formula	space group	method	V/N [Å³ per atom]
Ba$_3$RhZn$_2$	Pnma	DFT-r2SCAN	34.3